Computed values

Formula, System, Functional, Remark, Result
CoSi2(111) surface, "cubic fluorite, unreconstructed (1×1) terrace with a complete Si-Co-Si sandwich outermost", DFT-PBEsol, not checked against measurements, surface energy σ 1.8 J m⁻²
isolated slab with 8 metal-atom layers built from bulk P21/c ZrO2 in the (110) orientation, "1 × (O → NH) per face per cell, cell area 39 Å²", HSE06 on r2SCAN+rVV10 geometries, not checked against measurements, "surface energy σ (mean of both faces, relative to the crystal and free NH3 and H2O at 0 K) 1.8 J m⁻²; E − E_ref (ref.: bulk monoclinic P21/c with isolated NH3 and H2O at 0 K) 555.9 meV per cation; energy of reaction of the bare film with NH3 to release H2O, per O replaced by NH (exothermic if negative) 1.150 eV"